Calculated properties

| Crystal | Symmetry | Case | Functional | Enthalpy of formation [eV/atom] |
|---|---|---|---|---|
| PbFe2O4 | P1 | - | HSE06 | -1.5 |
| Y2Rh2IrAuHg2 | Pmmm | - | r2SCAN+rVV10 | -0.6 |
| Li2NiN | P6/mmm | - | r2SCAN | -0.4 |
| CoMnO4 | I41md | - | r2SCAN | -1.5 |
| Bi2PdHfO6 | P21/c | - | r2SCAN+rVV10 | -1.9 |
| Cu4MoO5 | Cm | - | r2SCAN | -1.1 |
| Ru2AgP3 | Pmn21 | - | r2SCAN+rVV10 | -0.3 |
| Mg3MnO4 | Pm-3m | - | r2SCAN+U | -2.7 |
| LiSi3N4 | Cm | - | r2SCAN | -1.1 |
| Ta3AgSi | Cm | - | r2SCAN | -0.3 |
| CaAuO2 | Pmmm | spin-restricted | r2SCAN | -1.7 |
| Fe3Ni2Cu3 | P2/m | - | r2SCAN | 0.0 |
| WAlCN | P63mc | - | r2SCAN | -0.5 |
| MgRu2O5 | C2/m | - | r2SCAN | -1.6 |
| NiPd11Tl4H3 | P4/mmm | - | r2SCAN | -0.2 |
| SbTe3 | P1 | - | r2SCAN+rVV10 | -0.1 |